First-principles data

When CrMn3As4 (P2/m, no. 10) is calculated with r2SCAN meta-GGA, the logarithmic derivative of the magnetic moment with respect to volume is 0.87 and the bulk modulus (K) is 62.9 GPa. When CaIr2B2 (Fddd) is calculated with r2SCAN meta-GGA, the density of states at the Fermi energy is 0.14 per eV per atom.